Q: What does r2SCAN molecular dynamics give for the recoil ejection of As from the surface of GaAs(100)-(2×2), ending in As-S pairs (kick along the outward normal to the As atom, which has 2 As-Ga and 1 As-S bonds to the surface and is outermost, 1.28 nm² cell at 0 K, one trajectory after a recoil of 6.679 eV)?
A: The As kinetic energy perpendicular to the surface at 286.47 fs is 0.15 eV.